[DFT-PBEsol] barium titanium sulfide (BaTiS3) (P4mm): modulus of rigidity (Hill average) = 37.07 GPa, Young's modulus (Voigt–Reuss–Hill average) = 94.54 GPa, single-crystal elastic constant C11 = 139.1 GPa, single-crystal elastic constant C12 = 51.54 GPa, single-crystal elastic constant C13 = 46.35 GPa, single-crystal elastic constant C33 = 84.58 GPa
[DFT-PBEsol] Zn2SnAs3 (Cm), Imm2-ordered: volume = 23.8 A^3/atom